First-principles data

With r2SCAN meta-GGA, we obtain for Zr2CAs in P63/mmc an average interband contribution to Im(ε) in the 800–2500 nm range of 9.8.

With r2SCAN meta-GGA, we obtain for Fe$_{5}$RhIr$_{2}$ in I4/mmm an average interband contribution to Im(ε) in the 800–2500 nm range of 43.

With r2SCAN meta-GGA, we obtain for CaPdAu6 in P4/mmm an average interband contribution to Im(ε) in the 800–2500 nm range of 32.

Calculations on La$_{2}$IrCu$_{2}$ in C2/m with r2SCAN meta-GGA yield an average interband contribution to Im(ε) in the 800–2500 nm range of 35.

Calculations on La4BiNSe2 in Cmcm with r²SCAN+rVV10 yield an average interband contribution to Im(ε) in the 800–2500 nm range of 10.

Calculations on CeSmN$_{2}$ in R$\bar{3}$m with r2SCAN meta-GGA yield an average interband contribution to Im(ε) in the 800–2500 nm range of 10.

With r2SCAN meta-GGA, we obtain for Ni$_{2}$S$_{3}$ in R$\bar{3}$c an average interband contribution to Im(ε) in the 800–2500 nm range of 45.

With r2SCAN meta-GGA, we obtain for Ti3NiIr2Al3 in P-62m an average interband contribution to Im(ε) in the 800–2500 nm range of 33.